At the r2SCAN+rVV10 level, a full inhibitor layer of butylsilane (bound by SiH3(nBu) → SiC4H11* + ½ H2) on clean TiN (100) facet (1.78 nm² supercell, coverage of 5.6 molecules/nm²) (remark: its electronic state is in doubt; the full layer is unfavourable at 200 °C and 100 Pa) shows a mean silicon-titanium bond length to the surface of 2.83 Å, a mean Bader charge of the largest adsorbed fragment of a molecule of -0.37 e and a dipole moment change per cell with respect to the uninhibited surface (positive end outward = positive) of -1.38 e Å.